| crystal | system | theory | remark | EB(In 3d) − ⟨EB(In 3d, defect-free film)⟩ [eV] |
|---|---|---|---|---|
| amorphous InGaZnO4 | In atom (neighbours O at 2.02, 2.05, 2.06, 2.08 and 2.63 Å; nearest metal Ga at 3.14 Å), defect-free, quenched sample 7 | HSE06 ΔSCF on r²SCAN geometries | not checked against measurements; a learned potential made the glass | -0.28 |